First-principles data

Task: estimate the HSE06 on r2SCAN geometries result for an In atom (neighbours O at 2.09, 2.10, 2.11, 2.24 and 2.42 Å; nearest metal Ga at 3.05 Å; 3.4 Å from the defect) at interstitial H (charge +1; as a hydroxyl; nearest metals Zn at 2.4 Å, Zn at 2.4 Å, Zn at 2.7 Å, In at 2.8 Å and Ga at 2.9 Å) in amorphous InGaZnO4 with a low mass density of 5.24 g cm⁻³ (remark: such values missed their lab check, which had only other elements; a learned potential made the glass; includes a lasting rearrangement of the glass).
Answer: ¹¹⁵In C_Q 378 MHz and asymmetry parameter of the nuclear quadrupole interaction 0.34

Q: What does r²SCAN give for an In atom (bonded to 5 O; to 6 O without the defect; 2.17 Å from the defect) at an O vacancy holding one H (charge -1; as H on metal; the missing O was bonded to 1 In and 3 Zn; nearest metals Zn at 1.5 Å, Zn at 1.9 Å, In at 2.2 Å, Zn at 2.7 Å and Zn at 2.9 Å) in amorphous InZnO_x (In/Zn = 1/3) (remark: such values missed their lab check, which had only other elements; a learned potential made the glass; it may ionize in a larger cell; metals trap two of the electrons, and in HSE06 such forms are almost never as stable as charge +1)?
A: The ¹¹⁵In C_Q is -265 MHz and the asymmetry parameter of the nuclear quadrupole interaction is 0.18.

Q: What does HSE06 on r2SCAN geometries give for an In atom (neighbours O at 2.10, 2.13, 2.14 and 2.34 Å; H at 1.77 Å; nearest metal Zn at 2.93 Å; 1.77 Å from the defect) at an O vacancy holding one H (charge -1; as H on metal; the missing O was bonded to 2 In, 1 Ga and 1 Zn; nearest metals Ga at 1.6 Å, In at 2.1 Å, In at 2.2 Å, Zn at 2.9 Å and Zn at 3.0 Å) in amorphous In-Ga-Zn oxide (In:Ga:Zn = 3:2:1) (remark: such values missed their lab check, which had only other elements; a learned potential made the glass; it may ionize in a larger cell; metals trap two of the electrons, and in HSE06 such forms are almost never as stable as charge +1; the sign means little, as η is near 1)?
A: The ¹¹⁵In C_Q is -394 MHz and the asymmetry parameter of the nuclear quadrupole interaction is 0.99.

Task: estimate the r²SCAN result for an In atom (bonded to 5 O at 2.07 to 2.20 Å) in amorphous phase of In-Ga-Zn-O with 3:1:1 cation stoichiometry (quenched, defect-free, sample ID 6) (remark: such values missed their lab check, which had only other elements; a learned potential made the glass).
Answer: ¹¹⁵In C_Q 220 MHz and asymmetry parameter of the nuclear quadrupole interaction 0.11

Task: estimate the r²SCAN result for an In atom (with a share of the trapped electrons; neighbours O at 2.12, 2.15, 2.23 and 2.42 Å; nearest metal In at 2.95 Å; 1.82 Å from the defect) at an O vacancy with one H 3.4 Å away (charge -1; as H on metal; the missing O was bonded to 2 In, 1 Ga and 1 Zn; the metals nearest to the vacant site are In at 1.5 Å, In at 1.8 Å, In at 2.6 Å, In at 2.8 Å and Ga at 3.4 Å) in amorphous phase of In-Ga-Zn-O with 2:3:1 cation stoichiometry (remark: such values missed their lab check, which had only other elements; a learned potential made the glass; metals trap two of the electrons, and in HSE06 such forms are almost never as stable as charge +1).
Answer: ¹¹⁵In C_Q 237 MHz and asymmetry parameter of the nuclear quadrupole interaction 0.60

Task: estimate the HSE06 on r2SCAN geometries result for an In atom (bonded to 6 O; 2.88 Å from the defect) at an O vacancy holding two H (charge +2; as one H on metal and a hydroxyl; the missing O was bonded to 2 In and 2 Zn; nearest metals In at 1.9 Å, Zn at 2.1 Å, Zn at 2.2 Å, In at 2.6 Å and Zn at 3.7 Å) in amorphous phase of In-Ga-Zn-O with 5:1:3 cation stoichiometry (remark: such values missed their lab check, which had only other elements; a learned potential made the glass; the sign means little, as η is near 1).
Answer: ¹¹⁵In C_Q -176 MHz

Q: What does LAK on r2SCAN geometries give for an In atom (bonded to 4 O; to 5 O without the defect; 3.35 Å from the defect) at interstitial H (charge +1; as a hydroxyl; nearest metals In at 2.6 Å, In at 2.6 Å, Zn at 2.7 Å, In at 2.8 Å and In at 3.3 Å) in amorphous phase of In-Ga-Zn-O with 10:1:1 cation stoichiometry (remark: such values missed their lab check, which had only other elements; a learned potential made the glass)?
A: The ¹¹⁵In C_Q is 239 MHz.

Q: What does r²SCAN give for an In atom (bonded to 5 O at 2.12 to 2.25 Å) in amorphous InGaO_x (In/Ga = 2/1) (quenched, defect-free, sample ID 3) (remark: such values missed their lab check, which had only other elements; a learned potential made the glass; the sign means little, as η is near 1)?
A: The ¹¹⁵In C_Q is -162 MHz and the asymmetry parameter of the nuclear quadrupole interaction is 0.90.

Q: What does r²SCAN give for an In atom (bonded to 5 O; to 6 O without the defect; 2.43 Å from the defect) at interstitial H (charge +1; as a hydroxyl; nearest metals In at 2.4 Å, In at 2.4 Å, Ga at 2.4 Å, Zn at 2.6 Å and Zn at 3.2 Å) in amorphous phase of In-Ga-Zn-O with 3:1:2 cation stoichiometry (remark: such values missed their lab check, which had only other elements; a learned potential made the glass; the sign means little, as η is near 1)?
A: The ¹¹⁵In C_Q is 243 MHz and the asymmetry parameter of the nuclear quadrupole interaction is 0.92.

Task: estimate the HSE06 on r2SCAN geometries result for an In atom (bonded to 6 O; 3.10 Å from the defect) at interstitial H (charge -1; as H on metal; nearest metals In at 1.8 Å, Ga at 2.3 Å, Ga at 2.5 Å, In at 3.0 Å and In at 3.1 Å) in amorphous InGaO_x (In/Ga = 1/2) (remark: such values missed their lab check, which had only other elements; a learned potential made the glass; usually not the lowest form at this charge).
Answer: ¹¹⁵In C_Q 257 MHz

Q: What does HSE06 on r2SCAN geometries give for an In atom (bonded to 5 O and 1 H; to 6 O without the defect; 2.06 Å from the defect) at interstitial H (charge -1; as H on metal; nearest metals In at 1.8 Å, In at 2.1 Å, In at 2.8 Å, In at 2.9 Å and In at 3.5 Å) in amorphous InGaO_x (In/Ga = 3/1) (remark: such values missed their lab check, which had only other elements; a learned potential made the glass; usually not the lowest form at this charge)?
A: The ¹¹⁵In C_Q is 169 MHz.

Q: What does r²SCAN give for an In atom (neighbours O at 2.08, 2.10, 2.16 and 2.20 Å; H at 1.88 Å; nearest metal In at 3.23 Å; 1.88 Å from the defect) at an O vacancy holding one H (charge +1; as H on metal; the missing O was bonded to 3 In; nearest metals In at 2.1 Å, In at 2.2 Å, In at 2.3 Å, In at 3.1 Å and In at 3.2 Å) in amorphous In2O3 (remark: such values missed their lab check, which had only other elements; a learned potential made the glass)?
A: The ¹¹⁵In C_Q is 265 MHz and the asymmetry parameter of the nuclear quadrupole interaction is 0.31.

Q: What does LAK on r2SCAN geometries give for an In atom (bonded to 4 O; 2.80 Å from the defect) at interstitial H (charge +1; as a hydroxyl; nearest metals Zn at 2.4 Å, In at 2.6 Å, In at 2.8 Å, In at 2.8 Å and In at 3.4 Å) in amorphous In-Zn oxide (In:Zn = 2:1) (remark: such values missed their lab check, which had only other elements; a learned potential made the glass; includes a lasting rearrangement of the glass)?
A: The ¹¹⁵In C_Q is -286 MHz.

Q: What does HSE06 on r2SCAN geometries give for an In atom (bonded to 6 O; to 5 O without the defect; 2.96 Å from the defect) at interstitial H (charge -1; as H on metal; nearest metals Ga at 1.6 Å, Ga at 1.8 Å, Ga at 2.8 Å, In at 3.0 Å and Ga at 3.2 Å) in amorphous phase of In-Ga-Zn-O with 1:2:1 cation stoichiometry (remark: such values missed their lab check, which had only other elements; a learned potential made the glass; usually not the lowest form at this charge; the sign means little, as η is near 1)?
A: The ¹¹⁵In C_Q is -254 MHz.

Q: What does HSE06 on r2SCAN geometries give for an In atom (bonded to 5 O; to 6 O without the defect; 2.44 Å from the defect) at an O vacancy (charge +2; the missing O was bonded to 3 In and 1 Zn; nearest metals In at 2.3 Å, In at 2.3 Å, In at 2.4 Å, Zn at 2.8 Å and Zn at 3.3 Å) in amorphous In-Ga-Zn oxide (In:Ga:Zn = 2:1:3) (remark: such values missed their lab check, which had only other elements; a learned potential made the glass)?
A: The ¹¹⁵In C_Q is 228 MHz.

Task: estimate the HSE06 on r2SCAN geometries result for an In atom (bonded to 4 O; to 5 O without the defect; 2.68 Å from the defect) at an O vacancy (charge +2; the missing O was bonded to 2 In and 1 Ga; nearest metals In at 2.1 Å, In at 2.7 Å, Ga at 3.0 Å, Ga at 3.0 Å and Ga at 3.2 Å) in amorphous InGaO_x (In/Ga = 1/1) (remark: such values missed their lab check, which had only other elements; a learned potential made the glass; includes a lasting rearrangement of the glass).
Answer: ¹¹⁵In C_Q -260 MHz

Q: What does LAK on r2SCAN geometries give for an In atom (with a share of the trapped electrons; neighbours O at 2.13, 2.18, 2.22, 2.25 and 2.62 Å; nearest metal Zn at 2.74 Å; 1.96 Å from the defect) at an O vacancy (charge 0; the missing O was bonded to 3 In and 1 Zn; nearest metals Zn at 1.6 Å, In at 2.0 Å, In at 2.0 Å, In at 2.9 Å and In at 3.1 Å) in amorphous InZnO_x (In/Zn = 1/1) (remark: such values missed their lab check, which had only other elements; a learned potential made the glass)?
A: The ¹¹⁵In C_Q is 249 MHz and the asymmetry parameter of the nuclear quadrupole interaction is 0.73.

Task: estimate the LAK on r2SCAN geometries result for an In atom (bonded to 4 O; 3.13 Å from the defect) at two interstitial H from a split H2 (charge 0; as one H on metal and a hydroxyl; the metals nearest to either H are Zn at 1.6 Å, In at 2.7 Å, In at 2.8 Å, Zn at 2.8 Å and In at 3.1 Å) in amorphous In-Ga-Zn oxide (In:Ga:Zn = 2:1:2) (remark: such values missed their lab check, which had only other elements; a learned potential made the glass).
Answer: ¹¹⁵In C_Q -288 MHz

Q: What does r²SCAN give for an In atom (bonded to 6 O at 2.13 to 2.24 Å) in amorphous In-Ga-Zn oxide (In:Ga:Zn = 4:1:1) (defect-free, quenched sample 6) (remark: such values missed their lab check, which had only other elements; a learned potential made the glass)?
A: The ¹¹⁵In C_Q is 168 MHz and the asymmetry parameter of the nuclear quadrupole interaction is 0.42.

Q: What does r²SCAN give for an In atom (with a share of the trapped electrons; neighbours O at 2.11, 2.17, 2.20 and 2.20 Å; nearest metal Zn at 3.02 Å; 2.08 Å from the defect) at an O vacancy (charge 0; the missing O was bonded to 2 In and 2 Zn; nearest metals Zn at 1.7 Å, In at 2.1 Å, In at 2.1 Å, Zn at 2.7 Å and Zn at 3.3 Å) in amorphous InZnO_x (In/Zn = 1/2) (remark: such values missed their lab check, which had only other elements; a learned potential made the glass; it may ionize in a larger cell)?
A: The ¹¹⁵In C_Q is 224 MHz and the asymmetry parameter of the nuclear quadrupole interaction is 0.76.

Task: estimate the r²SCAN result for an In atom (bonded to 5 O at 2.10 to 2.15 Å) in amorphous InZnO_x (In/Zn = 5/1) (quenched, defect-free, sample ID 6) (remark: such values missed their lab check, which had only other elements; a learned potential made the glass).
Answer: ¹¹⁵In C_Q 216 MHz and asymmetry parameter of the nuclear quadrupole interaction 0.65

Q: What does HSE06 on r2SCAN geometries give for an In atom (bonded to 5 O at 2.08 to 2.34 Å) in amorphous In-Ga-Zn oxide (In:Ga:Zn = 5:1:6) (defect-free, quenched sample 7) (remark: such values missed their lab check, which had only other elements; a learned potential made the glass)?
A: The ¹¹⁵In C_Q is 258 MHz.